Calculated properties

r2SCAN predicts that NbN (Fm-3m) (in shear on (110) along [001], other stresses relaxed) (remark: in r2SCAN the structure is unstable, or nearly so, even before it's strained) has a strain normal to the shear plane at 35% shear strain of -1.6 %, a strain normal to the shear plane at 38.5% shear strain of -2.0 %, a strain normal to the shear plane at 42% shear strain of -2.2 %, a strain normal to the shear plane at 45.5% shear strain of -2.5 %, a strain normal to the shear plane at 47.2% shear strain of -2.6 % and a strain normal to the shear plane at 48.1% shear strain of -2.4 %.

r²SCAN on r²SCAN+rVV10 geometries gives an N atom (bonded to 2 H and N, and to Ga of the surface) of intact adsorbed N2H4 on bare GaAs(110) (coverage 0.74 per nm²) a ground-state QTAIM charge of N of -0.89 e, a Bader charge of N with the core hole (hole charge included) of -0.99 e and a core-hole-induced increase in the adsorbate's Bader electron count (overestimates CT) of 0.32.

PW6B95-D3(BJ)//ωB97X-D3(BJ) predicts that the pre-reaction complex of the gas-phase protolysis In(CH3)2(NH2) + NH3 → In(CH3)(NH2)2 + CH4 (singlet) (remark: not checked against measurements) has a H_rel (298 K, separated reactants as zero) of -55.8 kJ mol⁻¹.

PBEsol on HSE06 geometries predicts that a defect pair of a hafnium dopant on a gallium site and a zinc dopant on a gallium site in β-Ga2O3 (#12) (charge +1, spin 1/2, on the Ga site with 4 O at a mean 1.84 Å and the Ga site with 6 O at a mean 2.00 Å, about C1 symmetry, nucleus: Ga with 4 O at 1.81 to 1.90 Å, 1.9 Å from the atom with the most spin) (remark: the isotropic part lacks core polarization) has a ⁶⁹Ga isotropic hyperfine coupling of -51.5 MHz and an axial hyperfine coupling constant b of ⁶⁹Ga (with A∥ = a + 2b) of -1.19 MHz.

r²SCAN+rVV10 gives (Li, Ti)-codoped w-GaN with Li on 8.33% and Ti on 16.7% of cation sites (stress-free, one quasi-random Ga36Ti8Li4N48 cell) a mean Born effective charge of N, ⊥ c of -2.72 e and a mean c-axis Born effective charge of N of -2.87 e.

PBEsol gives Ruddlesden-Popper Sr4Ti3O10 ((001) film clamped to the lattice of LaNiO3, space group Cmce, the ideal Ruddlesden-Popper cell's axes a ≤ b) (remark: the same calculation in PBEsol on the r2SCAN+rVV10 structure missed its lab check; the Ruddlesden-Popper cell can't hold tilts that may lower it) an ε∞ along a of 5.81, a high-frequency dielectric constant along b of 5.81 and a c-axis electronic dielectric constant of 5.45.

LAK on r²SCAN geometries predicts that an O atom (bonded to 2 Ga at 1.79 to 1.80 Å) in amorphous In-Ga oxide (In:Ga = 1:5) (defect-free, quenched sample 3) (remark: such values missed their lab check; a learned potential made the glass) has a ¹⁷O C_Q of -6.55 MHz.

CCSD(T)//ωB97X-D3(BJ) predicts that the gas-phase protolysis SiH2FI + HF → SiH2F2 + HI (remark: the same calculation in ωB97M-V missed its lab check on activation energies; its basis overbinds saddles with such heavy atoms, so the barrier is probably too low) has an activation enthalpy at 298 K relative to the separated reactants on the singlet surface of 89.9 kJ mol⁻¹.